First-principles data

1. Si(100)-(2×1), with one F on each dimer atom, etch step (*Si)2(*SiF)SiF + HF(g) → (*Si)2SiF2 + *SiHF (HF breaking the Si-Si dimer bond; biaxially strained by -2%), 1.14 nm² cell: rev-vdW-DF2//r2SCAN+rVV10 (remark: r2SCAN+rVV10 missed its lab check on barriers) barrier height ΔE‡ above the adsorbed pre-reaction complex 1.45 eV, TS energy relative to isolated reactants 1.11 eV, Ea,rev 2.46 eV, Ea,overall (largest value of later-state energy minus earlier-state energy) 1.45 eV
2. a-SiO2 surface, OH coverage 4.1 nm⁻², reaction O-H* + O-Zr(NEtMe)3* → (O)2Zr(NEtMe)2* + HNEtMe (later ligand exchange; following O-H* + Zr(NEtMe)4 → O-Zr(NEtMe)3* + HNEtMe; the grafted Zr is bonded to one O of the surface), 1.45 nm² surface cell: rev-vdW-DF2//r2SCAN+rVV10 (remark: r2SCAN+rVV10 missed its lab check on barriers; may be largely strain; one patch of a glass that a learned potential made) Ea 0.18 eV, activation energy of the reverse reaction starting from the adsorbed products 0.85 eV, overall reaction barrier, maximum energy rise from any state to a subsequent state, including product desorption 0.60 eV